Simulation summary

A F–F defect pair (F_O–F_O) in o-HfO2 (space group Pca21) (charge +1, spin 1/2, on the O site with 3 Hf at a mean 2.10 Å and the O site with 3 Hf at a mean 2.10 Å, about C1 symmetry, nucleus: Hf with 7 O at 2.07 to 2.25 Å, 3.18 Å from the atom with the most spin) was studied in r²SCAN on HSE06 geometries (remark: hardly checked against measurements for such a metal; this charge is never the stable one; the electron may be partly the host's own; the orbital term is left out, and may be large; the isotropic part lacks core polarization), where its A_iso(¹⁷⁷Hf) equals -13.1 MHz and its dipolar ¹⁷⁷Hf hyperfine coupling constant T (A∥ = a_iso + 2T) equals 7.12 MHz.